Computed values

| compound | space group | case | theory | remark | isotropic hyperfine coupling constant of ¹⁷⁷Hf [MHz] | ¹⁷⁷Hf anisotropic hyperfine parameter b (A∥ = a + 2b) [MHz] |
|---|---|---|---|---|---|---|
| baddeleyite-type hafnium(IV) oxide | - | C–Sn defect pair (C_{O}–Sn_{Hf}), charge -1, spin 1/2, on the O site with 4 Hf at a mean 2.20 Å, about C1 symmetry, nucleus: Hf with 6 O at 2.06 to 2.27 Å and 1 C at 2.28 Å, 2.28 Å from the atom with the most spin | PBEsol on HSE06 geometries | this charge is never the stable one; the isotropic part lacks core polarization | -9.89 | -0.39 |
| hafnium zirconate | Pc | Sc–H defect pair (Sc_{Hf}–H_{i}), polar orthorhombic phase, Hf and Zr in alternate (001) planes, charge +1, spin 1/2, about C1 symmetry, nucleus: Hf with 7 O at 2.02 to 2.26 Å, 2.26 Å from the atom with the most spin | HSE06 | the isotropic part lacks core polarization | -14.9 | -0.60 |